First-principles data

We ran r2SCAN+rVV10+SOC on copper indium aluminum telluride (CuIn4AlTe8) (P-42m) and found that its volume is 34 Å³/atom.

When ZrFe4Au intermetallic (F-43m) (-0.5% (001) biaxial strain) is calculated with DFT (r2SCAN), the density is 10.06 g/cm³, the mean distance to the nearest neighbour is 2.585 Å, the shortest distance from Au to its first shell of neighbours is 2.881 Å, the longest distance from Au to its first shell of neighbours is 3.015 Å and the strain normal to the (001) plane is 0.476 %.

We ran PET-MAD-S 1.6+D3(BJ) (machine-learned potential) on calcium titanium fluoride (CaTiF6) (Fm-3m) and found that its formation energy is -3.9 eV/atom.

We ran rVV10 on HRhS2 (Pmn21) (+1% (010) biaxial strain) (remark: without LO-TO splitting) and found that its highest zone-center phonon is 2497 cm-1.

When Hf2N2Te (P63/mmc) is calculated with DFT (LDA), the density of states within about 0.2 eV of the Fermi level is 0.104 states/eV per atom.

We ran DFT (r2SCAN) on Sn3HgPb2S6 (P-31m) and found that its volume is 25 Å³/atom.

We ran PET-MAD-S 1.6 (machine-learned potential) on TiMo5AlAg intermetallic (Pmm2) and found that its lowest optical phonon at the zone centre (negative if imaginary) is 140.9 cm⁻¹.

When zinc oxide (ZnO2) (Pa-3) (+1% (001) biaxial strain) is calculated with DFT (r2SCAN), the volume is 10 Å³/atom.